Simulation summary

DFT-LDA run on cubic AgSnSb (space group F-43m), +0.75% axial strain in the [001] direction finished: softest optical mode frequency at q = 0 (negative if unstable) = 70.53 cm-1